DFT results

[r2SCAN meta-GGA] Rb2NaZrOF5 (space group I4mm): electron band mass = 12.00 m₀
[r2SCAN+rVV10] C9H17NO3 (space group P21): electron band mass = 12.00 m₀
[r2SCAN+rVV10] Rb2MnS2 (space group Ibam): electron band mass = 0.42 m₀
[r2SCAN+rVV10] SnCl4·2H2O (space group Pbcn): electron band mass = 0.69 m₀
[r2SCAN+U] YFe2CmO6 (space group Pmc21): electron band mass = 5.90 m₀
[r2SCAN+rVV10] MgMnGa4Se8 (space group P-4): electron band mass = 0.43 m₀
[r2SCAN meta-GGA] NaCaF4 (space group C2/m): electron band mass = 3.20 m₀
[r2SCAN+U] Li4CoFeO6 (space group P1): electron band mass = 2.50 m₀